[LAK] Sn2PtSe4S2 (C2/m) (remark: doubtful: it includes the strain energy of another functional's geometry): energy of mixing from Sn2PtS6 and Sn2PtSe6 in the C2/m structure = 31.60 meV/atom